First-principles data

formula & case & theory & remark & result \\
\hline
bare W(110) & inhibitor layer of hexamethyldisilazane (bound by SiMe3(NHSiMe3) → Si2C6H18N* + ½ H2), 1.48 nm² cell & rev-vdW-DF2//r2SCAN+rVV10 & r2SCAN+rVV10 missed its lab check on layers' densities and losses; a molecule has in effect broken; its electronic state is in doubt & ΔE_rxn per added molecule, 2 → 2.7 nm⁻² 0.18 eV \\
bare monoclinic HfO2(-111) & ordered monolayer of the amine C8H19N (R-NH2 → RNH2*, R = octyl) & rev-vdW-DF2 & not checked against measurements; a small difference, which magnifies errors & incremental reaction energy per added molecule (2.29 → 4.58 nm⁻², negative if exothermic) -1.3 eV \\
bare Cu(100) & ordered monolayer of the thiol C6H6S (R-SH → RS* + ½ H2, R = phenyl) & optB88-vdW on rev-vdW-DF2 geometries & not checked against measurements; without the metal adatoms that real thiolates bind; a small difference, which magnifies errors & incremental reaction energy per added molecule (3.94 → 4.51 nm⁻², negative if exothermic) -1.7 eV; incremental reaction energy per added molecule (4.51 → 5.26 nm⁻², negative if exothermic) -1.4 eV \\
hydroxylated α-Al2O3(0001), with 15.3 bridging OH per nm² & ordered monolayer of the aminosilane C22H49NSi (O-H* + R-SiMe2(NMe2) → O-SiMe2R* + HNMe2, R = octadecyl) & rev-vdW-DF2 & not checked against measurements; a small difference, which magnifies errors & incremental reaction energy per added molecule (2.04 → 2.56 nm⁻², negative if exothermic) -1.9 eV; incremental reaction energy per added molecule (2.56 → 3.41 nm⁻², negative if exothermic) 1.9 eV \\
methylated a-SiO₂ representing SiOCH, with surface densities of 2.8 nm⁻² for Si-CH₃ and 1.4 nm⁻² for OH & inhibitor layer of isopropanol (bound by iPrOH + OH* → C3H7O* + H2O), 1.45 nm² supercell & r2SCAN+rVV10 & this method missed its lab check on layers' densities and losses; another form might fill its gaps; one patch of a glass that a learned potential made; the slab may have a lower form; this layer may not form & ΔE_rxn per added molecule, 0 → 0.7 nm⁻² -0.27 eV; ΔE_rxn per added molecule, 0.7 → 1.4 nm⁻² 0.99 eV \\
TiN (100), bare & inhibitor layer of hexafluoroacetylacetone (enol) (bound by Hhfac → C5HO2F6* + ½ H2), 1.78 nm² supercell & r2SCAN+rVV10 & this method missed its lab check on layers' densities and losses; the full layer is bonded otherwise than a lone molecule & ΔE_rxn per added molecule, 2.2 → 2.8 nm⁻² -1.73 eV \\
bare Mo(110) & ordered monolayer of the amine C8H19N (R-NH2 → RNH2*, R = octyl) & r2SCAN+rVV10 on rev-vdW-DF2 geometries & not checked against measurements; a small difference, which magnifies errors & incremental reaction energy per added molecule (3.58 → 4.09 nm⁻², negative if exothermic) -1.0 eV; incremental reaction energy per added molecule (4.09 → 4.77 nm⁻², negative if exothermic) -1.3 eV \\